Task: estimate the LAK on r2SCAN geometries result for an O atom (neighbours Ga at 1.82 Å (which has 3 O), Zn at 1.93 Å (4 O), Zn at 1.93 Å (4 O); 2.76 Å from the defect) at an O vacancy (charge +1; the missing O was bonded to 1 In, 1 Ga and 1 Zn; nearest metals Ga at 1.7 Å, In at 2.3 Å, Zn at 2.4 Å, In at 2.9 Å and Zn at 3.2 Å) in amorphous In-Ga-Zn oxide (In:Ga:Zn = 4:2:3) (remark: a learned potential made the glass; it may ionize in a larger cell; this form is never the stable one in HSE06).
Answer: spin-up minus spin-down s-electron count in the atomic PAW sphere 0.007 electrons and p-orbital spin population in the atom's PAW sphere 0.049 electrons

Q: What does ωB97M-V//ωB97X-D3(BJ) give for the gas-phase abstraction Ir(MeCp)(chd) + CH3 → Ir(cyclo[C(CH2)CHCHCHCH])(chd) + CH4 (chd: 1,3-cyclohexadiene) (remark: this method missed its lab check on activation energies)?
A: The ΔH‡ (298 K, doublet path, vs. separated reactants) is 45.7 kJ mol⁻¹.

Q: What does harmonic transition-state theory on optB88-vdW//rev-vdW-DF2 give for the reaction CH3OH* → CH2OH* + H* on Ru(10-15) precovered with 1.8 PhEt per nm² (1.69 nm² cell, PhEt: ethylbenzene) (remark: the same calculation in rev-vdW-DF2 missed its lab check on clean surfaces' barriers; any barrier to entering the layer is left out)?
A: The log10 of the reactive sticking coefficient at 300 °C, neglecting site blocking by the layer is -2.1.

Q: What does B3LYP-D4/C-PCM give for the intermediate in the aqueous oxidation of the Si-Si bond of SiH(GeH3)2-SiH3 (a cluster model of SiGe) by HO2⁻ (3 further explicit waters, etchant at 1 mol/L, multistep oxidation; at this point: with the bond whole)?
A: The d(Si–Si) for the bond to the leaving group is 2.371 Å.

Task: estimate the LAK on r2SCAN geometries result for an O atom (bonded to 3 Zn; 1.53 Å from the defect) at interstitial H (charge +1; as a hydroxyl; nearest metals Zn at 2.3 Å, Zn at 2.4 Å, In at 2.4 Å, Zn at 2.4 Å and In at 2.8 Å) in amorphous In-Zn mixed oxide with a molar In-to-Zn ratio of 1:2 (remark: such values missed their lab check; a learned potential made the glass).
Answer: ¹⁷O quadrupolar coupling constant C_Q 3.22 MHz

Task: estimate the r2SCAN-D4//ωB97X-D3(BJ) result for the gas-phase dissociative electron attachment e⁻ + SbH2(NHMe) → SbH(NHMe)⁻ + H (remark: not checked against measurements).
Answer: thermochemical threshold at 0 K 1.59 eV

Task: estimate the DFT (LDA) result for La,F-codoped polar orthorhombic HfO2 (Pca2₁) with La on 6.25% of cation sites and F on 3.12% of anion sites (stress-free, single Hf30La2O62F2 special quasirandom structure, collective polarization reversal through the nonpolar tetragonal intermediate) (remark: not checked against measurements; the tetragonal structure is distorted).
Answer: barrier height for polarization switching 63.9 meV per formula unit, energy offset of the reversed-polarization state from the starting state, without dopant migration 12.7 meV per formula unit and spontaneous polarisation along c, taken as half the switched charge 50.9 μC/cm²

Task: estimate the LAK with a full core hole on r2SCAN geometries result for an O atom (of a hydroxyl; neighbours Ga at 1.90 Å (which has 4 O), In at 2.29 Å (5 O); H at 0.985 Å; 0.98 Å from the defect) at interstitial H (charge +1; as a hydroxyl; nearest metals Ga at 2.4 Å, Zn at 2.5 Å, In at 2.7 Å, Ga at 2.8 Å and In at 3.1 Å) in amorphous InGaZnO4 (a-InGaZnO4) (remark: such values missed their lab check; a learned potential made the glass).
Answer: O K-edge NEXAFS onset shift referenced to the same atom without the defect 2.00 eV and centre-of-gravity shift of the O K-edge absorption spectrum with respect to the same atom in the defect-free cell 0.92 eV

Task: estimate the ωB97M-V/C-PCM//B3LYP-D4 result for the aqueous cleavage of the Si-N bond of Si(NH2)3-NHSiH3 (a cluster model of silicon nitride) by HF with HCl (3 further explicit waters, etchant at 1 mol/L, its parts already together, an alternative to the lowest path found, associative path) (remark: this method missed its lab check; ωB97M-V's Si-N barriers are far below those from measured etch rates).
Answer: Δ‡G at 25 °C (greatest increase from the reactants or any preceding local minimum) 56.5 kJ mol⁻¹

Task: estimate the PBE0-D3(BJ)//ωB97X-D3(BJ) result for the gas-phase dissociative electron attachment e⁻ + GeH3Me → GeH3 + CH3⁻ (remark: not checked against measurements).
Answer: thermochemical threshold at 0 K 3.32 eV

Q: What does DFT-HSE06 give for polar orthorhombic (Pca21) ZrO2 with Sr on 3.12% of the cation sites and Ta on 6.25% of the cation sites (zero external stress, one Zr29Ta2SrO64 SQS supercell, one domain, index 1 for the long axis and 3 for the polar axis, pointing along P relative to fluorite) (remark: not checked against measurements)?
A: The stiffness matrix element C44 is 87 GPa, the stiffness matrix element C55 is 79 GPa and the stiffness matrix element C66 is 117 GPa.

Q: What does HISS give for interstitial H near the interface of amorphous Hf0.5Zr0.5O2 on amorphous SiO2 (1.3 Å into the amorphous SiO2 from interface 1, bonded to 1 O at charge +1, bonded to 1 Si at charge -1) (remark: one site in one model; a metastable level in HSE06; the H stays a proton, with its electrons on the stack's own atoms; its depth differs with its charge; the same calculation in HSE06 missed its lab check)?
A: The (0/-1) charge transition level above the a-Hf0.5Zr0.5O2 VBM is 2.92 eV.

Q: What does DFT-r2SCAN give for tungsten-site silicon in tungsten trioxide (WO3) [P21/c] (remark: this charge state isn't settled)?
A: The silicon Bader net charge at a total defect charge of +1 is 3.36 e and the silicon Bader net charge at a total defect charge of -2 is 3.34 e.

Task: estimate the transition-state theory on rev-vdW-DF2//r2SCAN+rVV10 (no better than guessing on published processes) result for the initial uptake of Mo(CO)6 with no inhibitor on MoO3 (amorphous, OH: 4.1 nm⁻², Mo native oxide model) vs SiO2 (amorphous, OH: 4.1 nm⁻²) (10 Pa precursor partial pressure) (remark: this method missed its lab check on sticking probabilities; first steps on ideal surfaces, not a film's selectivity; one patch of a glass that a learned potential made; the slab has a lower form; this approach missed its lab check on selectivity; uptake on oxidised Mo is rough).
Answer: log₁₀ of the uptake-rate ratio of oxidized Mo to SiO2 at 150 °C -3.2, log₁₀ of the uptake-rate ratio of oxidized Mo to SiO2 at 250 °C -2.6 and log₁₀ of the uptake-rate ratio of oxidized Mo to SiO2 at 350 °C -2.1

Task: estimate the optB88-vdW//rev-vdW-DF2 result for Rh(cod)Cp adsorbed on Rh(111) precovered with 5.7 NH per nm² (1.57 nm² cell, cod: 1,5-cyclooctadiene) (remark: the same calculation in rev-vdW-DF2 missed its lab check on clean surfaces).
Answer: formation energy (against Rh(cod)Cp(g)) -1.24 eV

Task: estimate the r2SCAN+rVV10 result for Mg and Hf co-doped wurtzite AlN (4.17% and 4.17% of cation sites, respectively) (stress-free, single Al44Mg2Hf2N48 special quasirandom structure, collective polarization reversal through the hexagonal-BN-like intermediate) (remark: this method missed its lab check; real films switch at far lower fields).
Answer: ideal coercive field from the steepest point of the switching energy profile, forward 26.4 MV/cm and Ec,int from the path's maximum slope, backward direction 26.1 MV/cm